* vacancy-compensated Ba-doped Pca2₁ HfO₂, Ba on 6.25% of cation sites and vacancies on 3.12% of O sites, (111) film at -2% biaxial strain, one quasi-random Hf30Ba2O62 cell, single domain, axis 1 the long one and 3 along the polarization as counted from fluorite: r²SCAN+rVV10 (remark: not checked against measurements) C44 96 GPa, C55 90 GPa, C66 118 GPa
* polar orthorhombic (Pca21) Hf0.5Zr0.5O2 with La on 12.5% of the cation sites and Mo on 6.25% of the cation sites, stress-free, one quasi-random Hf13Zr13La4Mo2O64 cell, single domain, axis 1 the long one and 3 along the polarization as counted from fluorite: r²SCAN (remark: not checked against measurements) C44 67 GPa, C55 44 GPa, C66 86 GPa
* polar orthorhombic (Pca21) Hf0.5Zr0.5O2 with Mg on 6.25% of the cation sites and W on 6.25% of the cation sites, stress-free, one quasi-random Hf14Zr14Mg2W2O64 cell, single domain, axis 1 the long one and 3 along the polarization as counted from fluorite: LDA (remark: not checked against measurements) C44 85 GPa, C55 88 GPa, C66 123 GPa
* polar Pca2₁ Hf₀.₅Zr₀.₅O₂ with cation-site fractions of 3.12% Ba and 6.25% Ta, stress-free, one quasi-random Zr15Hf14Ta2BaO64 cell, single domain, axis 1 the long one and 3 along the polarization as counted from fluorite: GGA-PBEsol (remark: not checked against measurements) C44 82 GPa, C55 83 GPa, C66 118 GPa
* La,Y-codoped polar orthorhombic (Pca2_1) HfO₂ with La on 3.12% and Y on 3.12% of the cation sites and compensating vacancies on 1.56% of the O sites, stress-free, one quasi-random Hf30LaYO63 cell, single domain, axis 1 the long one and 3 along the polarization as counted from fluorite: r²SCAN+rVV10 (remark: not checked against measurements) C44 94 GPa, C55 90 GPa, C66 126 GPa
* polar Pca2₁ ZrO₂ with cation-site fractions of 3.12% Ga and 3.12% V, stress-free, one quasi-random Zr30GaVO64 cell, single domain, axis 1 the long one and 3 along the polarization as counted from fluorite: r²SCAN+rVV10 (remark: not checked against measurements) C44 77 GPa, C55 71 GPa, C66 105 GPa
* vacancy-compensated Mg-doped Pca2₁ Hf₀.₂₅Zr₀.₇₅O₂, Mg on 6.25% of cation sites and vacancies on 3.12% of O sites, stress-free, one quasi-random Zr23Hf7Mg2O62 cell, single domain, axis 1 the long one and 3 along the polarization as counted from fluorite: HSE (remark: not checked against measurements) C44 76 GPa, C55 71 GPa, C66 99 GPa
* polar Pca2₁ phase of Hf₀.₅Zr₀.₅O₂ with 6.25 cat.% Y and Cl on 3.12% of anion sites, stress-free, one quasi-random Hf15Zr15Y2O62Cl2 cell, single domain, axis 1 the long one and 3 along the polarization as counted from fluorite: r²SCAN+rVV10 (remark: not checked against measurements) C44 86 GPa, C55 89 GPa, C66 121 GPa
* polar orthorhombic (Pca21) HfO2 with La on 3.12% of the cation sites and V on 3.12% of the cation sites, stress-free, one quasi-random Hf30LaVO64 cell, single domain, axis 1 the long one and 3 along the polarization as counted from fluorite: LDA (remark: not checked against measurements) C44 87 GPa, C55 79 GPa, C66 127 GPa
* ZrO₂ (Pca2₁) doped with Sn at 6.25% of the cation sublattice, (001) film at 0% biaxial strain, one quasi-random Zr30Sn2O64 cell, single domain, axis 1 the long one and 3 along the polarization as counted from fluorite: GGA-PBEsol (remark: not checked against measurements) C44 81 GPa, C55 77 GPa, C66 117 GPa
* vacancy-compensated Ho-doped Pca2₁ HfO₂, Ho on 12.5% of cation sites and vacancies on 3.12% of O sites, stress-free, one quasi-random Hf28Ho4O62 cell, single domain, axis 1 the long one and 3 along the polarization as counted from fluorite: HSE (remark: not checked against measurements) C44 80 GPa, C55 59 GPa, C66 103 GPa
* polar orthorhombic (Pca21) Hf0.5Zr0.5O2 with N on 3.12% of the anion sites and compensating vacancies on 1.56% of the O sites, (111) film at -2% biaxial strain, one quasi-random Hf16Zr16O61N2 cell, single domain, axis 1 the long one and 3 along the polarization as counted from fluorite: LDA (remark: not checked against measurements) C44 86 GPa, C55 97 GPa, C66 131 GPa
* Gd,Ti-codoped polar orthorhombic (Pca2_1) Hf₀.₅Zr₀.₅O₂ with Gd on 6.25% and Ti on 3.12% of the cation sites and compensating vacancies on 1.56% of the O sites, stress-free, one quasi-random Zr15Hf14Gd2TiO63 cell, single domain, axis 1 the long one and 3 along the polarization as counted from fluorite: r²SCAN+rVV10 (remark: not checked against measurements) C44 82 GPa, C55 77 GPa, C66 116 GPa
* polar orthorhombic (Pca21) Hf0.5Zr0.5O2 with Si on 3.12% of the cation sites and Ce on 3.12% of the cation sites, stress-free, one quasi-random Hf15Zr15SiCeO64 cell, single domain, axis 1 the long one and 3 along the polarization as counted from fluorite: HSE (remark: not checked against measurements) C44 89 GPa, C55 82 GPa, C66 119 GPa
* polar orthorhombic (Pca21) HfO2 with La on 3.12% of the cation sites and H on 1.56% of the anion sites, stress-free, one quasi-random Hf31LaO63H cell, single domain, axis 1 the long one and 3 along the polarization as counted from fluorite: LDA (remark: not checked against measurements) C44 95 GPa, C55 97 GPa, C66 136 GPa
* polar orthorhombic (Pca21) ZrO2 with Sc on 12.5% of the cation sites and compensating vacancies on 3.12% of the O sites, (001) film at +2% biaxial strain, one quasi-random Zr28Sc4O62 cell, single domain, axis 1 the long one and 3 along the polarization as counted from fluorite: r²SCAN+rVV10 (remark: not checked against measurements; the polar phase is strongly distorted) C44 66 GPa, C55 40 GPa, C66 71 GPa
* polar Pca2₁ HfO₂ with cation-site fractions of 3.12% Ca and 6.25% Ta, stress-free, one quasi-random Hf29Ta2CaO64 cell, single domain, axis 1 the long one and 3 along the polarization as counted from fluorite: r²SCAN (remark: not checked against measurements) C44 95 GPa, C55 90 GPa, C66 133 GPa
* polar Pca2₁ phase of ZrO₂ with 3.12 cat.% Y and Cl on 1.56% of anion sites, stress-free, one quasi-random Zr31YO63Cl cell, single domain, axis 1 the long one and 3 along the polarization as counted from fluorite: LDA (remark: not checked against measurements) C44 85 GPa, C55 91 GPa, C66 125 GPa